First-principles data

Calculations on polar orthorhombic HfO₂ (space group 29) with cation-site Er at 6.25% and compensating O vacancies on 1.56% of the O sublattice ((111) epitaxial film, -2% biaxial strain, alloy modeled by one Hf₃₀Er₂O₆₃ SQS, polarization reversal of 32 formula units along the lowest path found without constraints) with HSE06 on r²SCAN+rVV10 geometries (remark: not checked against measurements) yield a ferroelectric switching barrier of 35.0 meV per formula unit.
Calculations on the gas-phase ligand exchange InF3 + SiCl(CH3)3 → InClF2 + SiF(CH3)3 with transition-state theory with Eckart tunneling on r²SCAN-D4//ωB97X-D3(BJ) (remark: not checked against measurements; overstated, as the saddle lies below the reactants) yield a log₁₀[k∞(100 °C)/(cm³ molec⁻¹ s⁻¹)] of -9.7, a log₁₀[k∞(200 °C)/(cm³ molec⁻¹ s⁻¹)] of -10.2, a log₁₀[k∞(300 °C)/(cm³ molec⁻¹ s⁻¹)] of -10.9 and a log₁₀[k∞(400 °C)/(cm³ molec⁻¹ s⁻¹)] of -11.4.
Calculations on a C atom (bonded to 2 H, O and C) of intact adsorbed EtOH on clean amorphous Al₂O₃ surface (coverage 0.90 × 10¹⁴ cm⁻²) with HSE06 ΔSCF on r²SCAN+rVV10 geometries (remark: one small patch, and a learned potential made the glass; at best metastable, as a reacted form is lower) yield a C 1s core ionization energy (relative to the vacuum level of the surface with no adsorbate, calibrated using one experimental peak) of 293.37 eV.
Calculations on the product complex of the gas-phase ligand exchange Ir(hfac)(CO)2 + SiH2Cl2 → IrCl(CO)2 + SiH2ClOC(CF3)(CHC(CF3)(O)) (singlet; hfac: hexafluoroacetylacetonate) with r²SCAN-D4//ωB97X-D3(BJ) (remark: not checked against measurements) yield an enthalpy minus the summed enthalpies of the isolated reactants, all at 298 K of 18.4 kJ mol⁻¹.
With LAK on r²SCAN geometries, we obtain for an O atom (bonded to 3 In and 1 Zn; 3.63 Å from the defect) at an O vacancy (charge +2; the missing O was bonded to 4 In; nearest metals In at 2.4 Å, In at 2.4 Å, In at 2.7 Å, In at 2.9 Å and Zn at 3.6 Å) in amorphous In-Zn oxide (In:Zn = 2:1) (remark: such values missed their lab check; a learned potential made the glass) an oxygen-17 quadrupolar coupling C_Q of -1.76 MHz.
With RPBE-D3//r²SCAN+rVV10, we obtain for SiH2(NEt2)2 adsorbed on fluorinated rutile TiO2(110), with 5.2 terminal F and 5.2 bridging F per nm² (coverage 0.65 per nm², reacted: SiC8H22N2F (with F from the surface, unbound), 1 Si-H bond opened and 1 N-H bond formed) (remark: not checked against measurements; electrons probably enter the slab's conduction band, so it's sensitive to the cell and method; depends on the slab's thickness; the surface is metastable, as it has a lower form; other products may be lower) an adsorption energy with surface reaction, referenced to the gas-phase molecule (exothermic negative) of -3.50 eV.
With r²SCAN+rVV10, we obtain for the etch step (*O)SiF3 + H(g) → *OH + SiF3(g) (H• breaking the last Si-O back bond, from the O side; once the site has reacted with 1 HF) on amorphous SiO₂ with a surface F coverage of 4.1 nm⁻² (before the step the site Si has bonds of 1.56, 1.57 and 1.57 (to F) and 1.61 Å (to O), of which the 1.61 Å one breaks, 1.45 nm² slab cell) (remark: one patch of a glass that a learned potential made; one site of one small amorphous model; the surface is metastable, as it has a lower form) a length of the newly formed O–H bond in the product of 0.97 angstrom.
With DFT-PBEsol, we obtain for N diffusion in bulk W (remark: the same calculation in r2SCAN missed its lab check) a diffusion activation energy Q, including any defect formation of 0.76 eV.
Calculations on an ordered monolayer of the amine C8H19N (R-NH2 → RNH2*, R = octyl) on clean Nb(110) single-crystal surface (packing density 3.72 molecules/nm², 2 per supercell) with BEEF-vdW on rev-vdW-DF2 geometries (remark: this kind of calculation missed its lab check; such changes were mostly too negative) yield a ΔWF upon coating of -2.31 eV.
With HSE06 (relaxed in HSE06), we obtain for oxygen interstitial (O_i) in a-In-Ga-Zn-O with In:Ga:Zn = 1:1:2 (where the defect of charge 0 is a peroxide species, first O coordinated to Ga at 1.89 and 1.97 Å, second to Zn at 2.10 Å and In at 2.14 Å) (remark: a learned potential made the glass; not checked against measurements, and a related check on crystals missed; one site in one model; includes a lasting rearrangement of the glass; a lower form of another sort isn't counted) an effective correlation energy U_eff of -1.00 eV.
Calculations on the reaction Si-O + CH3OH → Si-OCH3 + H-O of one molecule with one Si-O bond in vitreous HfSiO₄ (reacted structure, one 1.66 Å bond chosen as representative, attacked Si (4 O), leaving O (1 Si, 2 Hf, at 100° and 101° to the bond)) with r²SCAN+rVV10 (remark: a learned potential made the glass; other bonds change too) yield a net Bader charge of the silicon atom under attack of 3.22 e, a Bader charge of the leaving oxygen of -1.30 e, a Bader charge on the O atom of the molecule of -1.37 e and an atoms-in-molecules (AIM) net charge of the transferred hydrogen of 0.65 e.
With r²SCAN+rVV10//rev-vdW-DF2, we obtain for Ir(hfac)(CO)₂(ads) → Ir(hfac)(CO)(ads) + CO(ads) on Ir(211) bearing 4.4 Al atoms per square nanometre (1.82 nm² cell, hfac: hexafluoroacetylacetonate) (remark: the same calculation in rev-vdW-DF2 missed its lab check on clean surfaces' barriers; the clean surface's value is doubtful) a change in apparent activation energy relative to the clean surface, both measured from the gas phase of -0.95 eV.